Simulation summary

According to r2SCAN+rVV10 shifted to the HSE06 gap, francium sodium gadolinium chloride (Fr2NaGdCl6) [Fm-3m, cubic] has an energy at which direct absorption first reaches 10 per micrometre of 7.52 eV, an optical absorption coefficient for vertical transitions at a wavelength of 589 nm of 0.00 per μm and a photovoltaic efficiency limit of a 0.5 μm film from direct optical transitions of 0.0 %.